Within r2SCAN+U, NaAg2UCl8 (sodium silver uranium chloride) (P-1) is found to have a nearest-neighbour bond length d(Ag–Cl) of 2.51 Å, a nearest-neighbour bond length d(U–Cl) of 2.52 Å and a nearest-neighbour bond length d(Na–Cl) of 2.66 Å. Within r2SCAN, intermetallic RhIr3Ga4 (P4/mmm) is found to have a nearest-neighbour bond length d(Ir–Ga) of 2.61 Å and a nearest-neighbour bond length d(Rh–Ga) of 2.61 Å. K4Ac3PuS8 (potassium actinium plutonium sulfide) (R-3m) was studied in r2SCAN+rVV10, where its nearest-neighbour bond length d(Pu–S) equals 2.87 Å, its nearest-neighbour bond length d(Ac–S) equals 2.98 Å and its nearest-neighbour bond length d(K–S) equals 3.23 Å. LaNiGe3 (I4mm) was studied in r2SCAN, where its nearest-neighbour bond length d(Ni–Ge) equals 2.35 Å and its nearest-neighbour bond length d(La–Ge) equals 3.21 Å. Within r2SCAN, ScHfS3 (scandium hafnium sulfide) (P2_1/m) is found to have a nearest-neighbour bond length d(Hf–S) of 2.52 Å and a nearest-neighbour bond length d(Sc–S) of 2.53 Å. Sr6MgCu2 (Immm) was studied in r2SCAN, where its shortest Cu–Cu bond length equals 2.48 Å, its nearest-neighbour bond length d(Sr–Cu) equals 3.14 Å, its nearest-neighbour bond length d(Mg–Cu) equals 3.50 Å and its nearest-neighbour bond length d(Sr–Mg) equals 3.54 Å. Sc5WRu6 (Cmmm) was studied in r2SCAN, where its nearest-neighbour bond length d(W–Ru) equals 2.65 Å and its nearest-neighbour bond length d(Sc–Ru) equals 2.70 Å. Ba2CoRhO6 (I4/mmm) was studied in r2SCAN+U, where its nearest-neighbour bond length d(Co–O) equals 1.90 Å, its nearest-neighbour bond length d(Rh–O) equals 1.96 Å and its nearest-neighbour bond length d(Ba–O) equals 2.81 Å.